compound  system  theory  remark  result
the reaction Co(tmeda)Cl2* + SiI3* → Co(tmeda)Cl* + SiClI3* on Si-terminated CoSi2(111)  tmeda: tetramethylethylenediamine  rev-vdW-DF2  this method puts whole depositions too far uphill  reaction energy for separately adsorbed reactants and products 0.05 eV
biaxially strained Cl-covered Si(001)-(2×1), ε = −3.0%  reaction C (second layer) + Si (top layer) → C (top layer) + Si (second layer) (direct exchange between the top two layers; the two bonded atoms swap places directly, with no adatom or vacancy to help), 2.22 nm² cell  HSE06-D3(BJ)//r2SCAN+rVV10  not checked against measurements  reaction energy 1.49 eV
reaction Ir(EtCp)* → Ir* + (EtCp)* on Si-terminated IrSi(011) (axes b < a < c)  -  r2SCAN+rVV10//rev-vdW-DF2  this method puts whole depositions too far uphill  reaction energy for separately adsorbed reactants and products 1.65 eV
dissociation step *Mo(CH2CHCH2)(CO) → *Mo(CO) + *CH2CHCH2 on the (321) facet of Mo  -  r2SCAN+rVV10//rev-vdW-DF2  this method puts whole depositions too far uphill  reaction energy for separately adsorbed reactants and products 0.14 eV
the reaction NH3* + Cl* → NH2* + HCl* on Al/Ni-terminated NiAl(110)  -  rev-vdW-DF2  not checked against measurements  reaction energy for separately adsorbed reactants and products 1.24 eV
surface reaction Hacac(ads) → acac(ads) + H(ads) on Rh(111)  Hacac: acetylacetone (enol), acac: acetylacetonate  r2SCAN+rVV10//rev-vdW-DF2  not checked against measurements; the slab's lower magnetic state isn't used  reaction energy for separately adsorbed reactants and products -0.18 eV
amorphous SiO2 with 4.1 OH per nm²  reaction [C5H13O2Si]* + Ru(chd)(CO)3 → [C5H13O2Si]Ru(chd)(CO)2* + CO (Ru(chd)(CO)3 = tricarbonyl(1,3-cyclohexadiene)ruthenium) at a full inhibitor layer of trimethoxy(propyl)silane (bound by Si(nPr)(OMe)3 + H* → SiC5H13O2* + CH4O; 2.8 per nm²), less one molecule per cell,, 1.45 nm² cell  r2SCAN+rVV10  not checked against measurements; one patch of a glass that a learned potential made; the separated products may be too high; the slab has a lower form  reaction energy including product desorption, relative to the separated reactants 0.97 eV
the reaction Ru(acac)2* + O* → Ru(CH3C(O)CHC(CH2)O)(acac)* + OH* on Ru(10-11)  acac: acetylacetonate  RPBE//rev-vdW-DF2  this method puts whole depositions too far uphill  reaction energy for separately adsorbed reactants and products 0.21 eV
H-terminated Si(111) (one H per surface Si atom)  etch step (*Si)GeCl3 → *SiCl + GeCl2(g) (GeCl2 leaving), 1.15 nm² cell  r2SCAN+rVV10  not checked against measurements  reaction energy (to the adsorbed products, before desorption) 0.45 eV
H-passivated Si(001)-2×1, except at the reaction site, with a single subsurface Ge atom just below that site  reaction Cl* + H* → HCl(g) (recombinative desorption) at the two atoms of one dimer (Si-Cl and Si-H), 2.36 nm² cell  ωB97M-V//r2SCAN+rVV10 with a CCSD(T) cluster correction  not checked against measurements  net reaction energy to the desorbed, separated products 3.04 eV
amorphous HfO2 with 6.7 OH per nm²  reaction O-H* + Hf(MeCp)2Me2 → O-Hf(MeCp)Me2* + MeCpH (Hf(MeCp)2Me2 = dimethylbis(methylcyclopentadienyl)hafnium) at a full inhibitor layer of butanethiol (bound by BuSH + OH* → C4H9S* + H2O; 3.3 per nm²), 1.19 nm² cell  ωB97M-V//r2SCAN+rVV10  not checked against measurements; a surface atom is drawn up, over an unknown barrier; one patch of a glass that a learned potential made  reaction energy from the separated reactants to the adsorbed products 1.58 eV
amorphous Si3N4 film surface with NH2 and NH site densities of 4.3 and 4.3 nm⁻², respectively  reaction N-H* + Hf(NMe2)4 → N-Hf(NMe2)3* + HNMe2 (Hf(NMe2)4 = tetrakis(dimethylamido)hafnium) at a full inhibitor layer of butanoic acid (bound by nPrCOOH + NH2* → C4H7O2* + NH3; 4.3 per nm²), less one molecule per cell,, 1.16 nm² cell  optB88-vdW//r2SCAN+rVV10  not checked against measurements; its edge-sharing tetrahedra may be unusually reactive; one patch of a glass that a learned potential made; the separated products may be too high; the slab has a lower form  reaction energy including product desorption, relative to the separated reactants 0.93 eV
reaction Ru(chd)(CO)2* → Ru(CO)2* + chd* on Al-terminated RuAl(100)  chd: 1,3-cyclohexadiene  r2SCAN+rVV10//rev-vdW-DF2  this method puts whole depositions too far uphill  reaction energy for separately adsorbed reactants and products -0.04 eV
reaction chd* → cyclo[CH2CHCHCHCHCH]* + H* on Al-terminated Al3Ti(110)  chd: 1,3-cyclohexadiene  RPBE//rev-vdW-DF2  not checked against measurements  reaction energy for separately adsorbed reactants and products 0.23 eV
amorphous WO3 with 4.1 OH per nm² (a model of tungsten's native oxide)  reaction O-H* + Ru(EtCp)2 → O-Ru(EtCp)* + EtCpH (Ru(EtCp)2 = bis(ethylcyclopentadienyl)ruthenium), 1.46 nm² cell  rev-vdW-DF2//r2SCAN+rVV10  not checked against measurements; one patch of a glass that a learned potential made  reaction energy from the separated reactants to the adsorbed products -0.30 eV; reaction energy including product desorption, relative to the separated reactants 0.91 eV; product desorption energy 1.21 eV
W (110), bare  reaction MoF6 → MoF5* + F* at a full inhibitor layer of acetylacetone (enol) (bound by Hacac → C5H7O2* + ½ H2; 2.7 per nm²), 1.48 nm² cell  optB88-vdW//r2SCAN+rVV10  not checked against measurements; the inhibitors move aside, over an unknown barrier  reaction energy from the separated reactants to the adsorbed products -1.93 eV
scission of CH3N* into CH2N* and H* on Si-terminated MnP-type RhSi(011) (cell axes ordered b < a < c)  -  RPBE//rev-vdW-DF2  not checked against measurements  reaction energy for separately adsorbed reactants and products -0.26 eV
bare TiN(100)  reaction Mo(NtBu)2(NMe2)2 → Mo(NtBu)2(NMe2)* + NMe2* (Mo(NtBu)2(NMe2)2 = bis(tert-butylimido)bis(dimethylamido)molybdenum) at a full inhibitor layer of ethanol (bound by EtOH → C2H5O* + ½ H2; 6.7 per nm²), less one molecule per cell,, 1.78 nm² cell  rev-vdW-DF2//r2SCAN+rVV10  not checked against measurements; a product has no bond to the surface, and might desorb  reaction energy from the separated reactants to the adsorbed products 0.84 eV
the reaction SiH3Cl* → SiH3* + Cl* on Si-terminated tetragonal MoSi2(112)  -  rev-vdW-DF2  not checked against measurements  reaction energy for separately adsorbed reactants and products -1.19 eV
the reaction CHC* → C2* + H* on Pt(111)  -  rev-vdW-DF2  not checked against measurements  reaction energy for separately adsorbed reactants and products 0.83 eV
the reaction Ir(PF3)4* → Ir(PF3)3* + PF3* on Al/Ir-terminated IrAl(110)  -  r2SCAN+rVV10//rev-vdW-DF2  this method puts whole depositions too far uphill  reaction energy for separately adsorbed reactants and products -2.39 eV
loss of one F atom from adsorbed SiHF2 to the Ni/Si-terminated NiSi(111) surface, leaving SiHF* and F*  -  r2SCAN+rVV10//rev-vdW-DF2  not checked against measurements  reaction energy for separately adsorbed reactants and products -0.48 eV
decomposition of surface-bound CH3C(CH)CH3 to surface-bound CH3C(C)CH3 and hydrogen adatom on Ir(111)  -  RPBE//rev-vdW-DF2  not checked against measurements  reaction energy for separately adsorbed reactants and products -0.65 eV
conversion of adsorbed Mo(NH2)I4 to adsorbed Mo(HI)(NH)I3 on Mo/N-terminated β-Mo2N(001)  -  RPBE//rev-vdW-DF2  this method puts whole depositions too far uphill; the program warned about an electronic state  reaction energy for separately adsorbed reactants and products 1.38 eV
reaction Ti(N(CH3)2)2* → Ti(N(CH3)2)* + N(CH3)2* on Si-terminated C54-TiSi2(111)  -  optB88-vdW//rev-vdW-DF2  this method puts whole depositions too far uphill  reaction energy for separately adsorbed reactants and products 0.01 eV
amorphous Si46N32C26H28 (SiCN:H, [H] = 21 at.%)  reaction Si-C + HF → Si-F + H-C of one molecule with one Si-C bond, at one 1.91 Å bond picked for a low product, with the attacked Si bonded to 2 N and 2 C, and the leaving C to 1 H and 3 Si at angles of 84°, 114° and 122° to the bond  r2SCAN on r2SCAN+rVV10 geometries  the same calculation in r2SCAN+rVV10 missed its lab check on reaction energies; the glass is a bond-switching model; this glass's gap and easiest reactions may be those of defects  product-state energy with the free molecule plus empty glass as the zero of energy (negative = more stable) -2.21 eV
hydroxylated ZrO2(-111) in the monoclinic phase, with 4.5 bridging OH/nm²  reaction [C4H9S]* + MoCl5 → Cl* + [C4H9S]MoCl4 at a full inhibitor layer of butanethiol (bound by BuSH + OH* → C4H9S* + H2O; 3.0 per nm²), 1.33 nm² cell  r2SCAN+rVV10  not checked against measurements; in the adsorbed product the ligand only bridges to the surface  reaction energy from the separated reactants to the adsorbed products -2.15 eV
reaction cyclo[C(CH3)(SiI)CHCHCHCH]* → (MeCp)* + SiI* on Si-terminated ZrSi2(021) (axes c < a < b)  -  RPBE//rev-vdW-DF2  not checked against measurements  reaction energy for separately adsorbed reactants and products -1.01 eV
Cu (111), bare  reaction [C4H10N]* + Ru(EtCp)2 → EtCp* + [C4H10N]Ru(EtCp) (Ru(EtCp)2 = bis(ethylcyclopentadienyl)ruthenium) at a full inhibitor layer of butylamine (bound by BuNH2 → C4H10N* + ½ H2; 6.1 per nm²), less one molecule per cell,, 1.48 nm² cell  optB88-vdW//r2SCAN+rVV10  not checked against measurements; the reference layer relaxed to a lower form  reaction energy including product desorption, relative to the separated reactants 2.73 eV
the reaction CH2NC(CH3)NCH* → CH2NC(CH3)NC* + H* on Ni-terminated δ-Ni2Si(100) (axes b < a < c)  -  optB88-vdW//rev-vdW-DF2  not checked against measurements  reaction energy for separately adsorbed reactants and products 0.25 eV
amorphous Al2O3 with 7.2 OH per nm²  reaction O-H* + MoOCl4 → O-MoOCl3* + HCl, 1.11 nm² cell  rev-vdW-DF2//r2SCAN+rVV10  not checked against measurements; one patch of a glass that a learned potential made; the slab has a lower form  reaction energy from the separated reactants to the separated products, with the surface annealed -1.10 eV
amorphous Si36N22C28H54 (SiCN:H, [H] = 39 at.%)  reaction Si-H + H2O → Si-OH + H2 of one molecule with one Si-H bond, at one 1.49 Å bond picked for a low transition state, with the attacked Si bonded to 1 H, 2 N and 1 C, and the leaving H to 1 Si  PBE0-D3(BJ) on r2SCAN+rVV10 geometries  the same calculation in r2SCAN+rVV10 missed its lab check on reaction energies; the glass is a bond-switching model  energy change on reaction (starting from the free gas and the empty glass, by-product lost to the gas phase, negative if energetically favoured) -1.00 eV